According to DFT-r2SCAN, Mn₂TiS₄ in C2/m has a root-mean-square displacement of Mn along one axis at 298 K of 0.105 angstrom, a root-mean-square displacement of Ti along one axis at 298 K of 0.094 angstrom and a root-mean-square displacement of S along one axis at 298 K of 0.091 angstrom.
According to HSE06 + SOC, CB electrons in SrAgP in P6₃/mmc has a thermoelectric power (TEP) at 900 K with doping of 1e+18 per cubic centimetre of -432 μV/K, a thermoelectric power (TEP) at 900 K with doping of 1e+19 per cubic centimetre of -576 μV/K, a thermoelectric power (TEP) at 900 K with doping of 1e+20 per cubic centimetre of -385 μV/K and a thermoelectric power (TEP) at 900 K with doping of 1e+21 per cubic centimetre of -199 μV/K.
According to r²SCAN + SOC, CB electrons in Sr₆HfO₈ in Fm3̄m has a thermoelectric power (TEP) at 300 K with doping of 1e+18 per cubic centimetre of -406 μV/K, a thermoelectric power (TEP) at 300 K with doping of 1e+19 per cubic centimetre of -215 μV/K, a thermoelectric power (TEP) at 300 K with doping of 1e+20 per cubic centimetre of -71 μV/K and a thermoelectric power (TEP) at 300 K with doping of 1e+21 per cubic centimetre of -47 μV/K.
At the r²SCAN+U level, 6H-Ba₃FeRu₂O₉ (remark: without LO-TO splitting) shows a highest phonon wavenumber at q = 0 (without LO–TO splitting) of 702 cm⁻¹.
According to r²SCAN+rVV10, SrLa₂Se₄ in I4̄2d has a root-mean-square displacement of Sr along one axis at 0 K of 0.043 angstrom, a root-mean-square displacement of La along one axis at 0 K of 0.037 angstrom and a root-mean-square displacement of Se along one axis at 0 K of 0.043 angstrom.
At the r²SCAN+rVV10 and r²SCAN level, La3AlTe6 in Cmc21 shows a single-crystal elastic constant C11 of 75.4 GPa, a single-crystal elastic constant C12 of 27.6 GPa, a single-crystal elastic constant C13 of 28.8 GPa, a single-crystal elastic constant C22 of 64.8 GPa, a single-crystal elastic constant C23 of 22.5 GPa and a single-crystal elastic constant C33 of 67.8 GPa.
According to DFT-r2SCAN, Y(CN2)F in P21/m (at 300 K) has a cutoff frequency for 50% of the phonon heat transport of 78 cm⁻¹ and a cutoff frequency for 90% of the phonon heat transport of 210 cm⁻¹.
At the r²SCAN+rVV10 and r²SCAN level, BaYAgTe3 in P21/m shows an average ħω_LO of 19 meV.